With PET-MAD-S 1.6 (machine-learned potential), we obtain for the (0001) facet of quartz (SiO₂) (P3₁21) (5.5 Å film) a surface energy of 2.54 J/m2. As measured, SiO2 (quartz, P3121) has a mean surface energy of 0.78 J/m² (powder).
With PBEsol, we obtain for a neutral Al monovacancy (VAl) (3-fold site) in Al₂Se₃ (R3) (30-atom cell) (remark: doubtful) a net spin moment of the cell of 0.266 μB and a largest spin moment on one atom of 0.033 μB.
With MACE-MPA-0 (machine-learned potential), we obtain for In2GaAl2As5 (R3m) (remark: without LO-TO splitting) a highest zone-center phonon of 335 cm-1.
With PBEsol, we obtain for Ga₇P₄As₃ (R3) a lattice constant a of 10.35 Å and a lattice constant c of 9.579 Å.
With PBE+D3(BJ), we obtain for In₃GaSe₂S₂ (Pm) a formation energy of -0.55 eV/atom.
With PBE, we obtain for Si₈C₇Ge (Pm) a lattice constant a of 7.657 Å, a lattice constant b of 3.151 Å and a lattice constant c of 7.666 Å.
Calculations on Zn₄Se₂STe (Pm) with PBEsol yield a lattice constant a of 6.938 Å, a lattice constant b of 4.015 Å and a lattice constant c of 6.942 Å.
With PBEsol, we obtain for NaLiSrGeS4 (I-4) an electron effective mass of 0.52 m_e.
With SevenNet-0 (machine-learned potential), we obtain for TaMo₂ReS₄Te₄ (Pm) (remark: doubtful: it includes the strain energy of another functional's geometry) a formation energy of -0.54 eV/atom.
With PET-MAD-S 1.6 (machine-learned potential), we obtain for the (100) surface of SrNi2Ge2 (I4/mmm) (6.3 Å film) a surface energy of 1.12 J/m2.
Calculations on Al₄Se₃S (P3m1) with PBE+D3(BJ) yield a lattice constant a of 3.690 Å and a lattice constant c of 16.11 Å.
With r²SCAN, we obtain for SnGe₄SiN₈ (Pm) a lattice constant a of 8.101 Å, a lattice constant b of 3.109 Å, a lattice constant c of 8.148 Å and a β of the conventional cell of 119.8 °.
With RPBE, we obtain for TiWCr₂C₂ (P4mm) a calculated band gap of 0.00 eV.
With r2SCAN+D3(BJ), we obtain for Pb substituting for Tl in AuTl2 (I4/mcm) (25% Pb) a density of states within about 0.4 eV of the Fermi level of 0.412 states/eV per atom.
Calculations on a PbSnSSe(11-20) slab (R3m) (4.3 Å film) with PBE yield a mean distance to the nearest neighbour of 2.694 Å, a distance between the film's outermost nuclei of 2.097 Å and a shortest distance between two atoms of 2.625 Å.
Calculations on a (11-20) film of TlPb (about 10 Å thick ({110} on the underlying cubic axes), with In for the outermost Pb) with PBEsol yield a work function of 3.88 eV.
With PBE, we obtain for the (001) surface of GdN (Fm-3m) (10.0 Å film) a density of states within about 0.2 eV of the Fermi level of 0.016 states/eV per atom and a largest spin moment on one atom of 6.797 μB.
Calculations on Ti2N2ClBr (R3m) with LDA yield a hole mass (harmonic mean over directions) of 0.797 m_e.
With LDA, we obtain for a B32 LiZn(111) slab (7.1 Å film) a work function of 3.06 eV.
Calculations on a wurtzite CdS(11-20) slab (P6₃mc) (10.3 Å film) with PBEsol yield an ionization potential of 6.06 eV. Measurements on CdS (P63mc) find an ionisation energy of 7.21 eV.
Calculations on Cd₃F₂Br₄ (I4/mmm) with PBE yield a volume of 31.6 Å³/atom.
Calculations on Co₃Pt₅GeSi₇ (Pm) with TPSS (remark: doubtful: it includes the strain energy of another functional's geometry) yield a formation energy of -0.58 eV/atom.
Calculations on an AgO₄I(100) slab (I-42m) (13.0 Å film) with PBE+D3 (remark: doubtful: it includes the strain energy of another functional's geometry) yield a surface energy of 0.39 J/m2.
Calculations on a Ni atom occupying a Co lattice site (NiCo) in WCoSi₄ (P4/mmm) (1 in 4) with PBEsol yield a density of states within about 0.4 eV of the Fermi level of 0.308 states/eV per atom.